{"compound": "hexagonal SnPdU", "space_group": "P6_3/mmc", "system": "neutral uranium vacancy (V_U), 36-atom simulation cell, with respect to the elemental phases", "method": "PBEsol", "formation energy [eV]": 1.08}